Simulation summary

Calculations on a surface Ti atom (bonded to 5 N, and to F of the adsorbate; 0.1 Å above the adsorbate-free surface's top heavy atom) beside reacted hexafluoroacetylacetone (enol) (split into C5H2F5O2 (on Ti) and F (on Ti)) on bare, unpassivated (100) TiN (surface coverage 0.86 nm⁻²) with r²SCAN+rVV10 (remark: other products may be lower) yield a shortest Ti–N bond of 2.11 Å, a d_max(Ti–N) of 2.25 Å and a Ti(surface)-F(adsorbate) bond distance of 1.82 Å.